At the BEEF-vdW on rescaled rev-vdW-DF2 geometries level, interstitial boron under the surface of ferromagnetic nickel(100) (1.8 B nm⁻², minimum-energy subsurface site no deeper than 2.15 Å) (remark: the same calculation in rev-vdW-DF2 missed its lab check on pure metals; a host atom moved far off its site) shows a B absorption energy E<sub>abs</sub> referenced to gas-phase BH<sub>3</sub> − 3/2 H<sub>2</sub> (negative values are exothermic) of -1.22 eV and a relative energy (on-surface boron taken as zero) of 0.23 eV.
At the BEEF-vdW on rescaled rev-vdW-DF2 geometries level, interstitial boron in the subsurface region of stepped Ru(10-15) (1.0 B nm⁻², minimum-energy subsurface site no deeper than 2.15 Å) (remark: the same calculation in rev-vdW-DF2 missed its lab check on pure metals) shows a B absorption energy E<sub>abs</sub> referenced to gas-phase BH<sub>3</sub> − 3/2 H<sub>2</sub> (negative values are exothermic) of -0.72 eV and a relative energy (on-surface boron taken as zero) of 0.86 eV.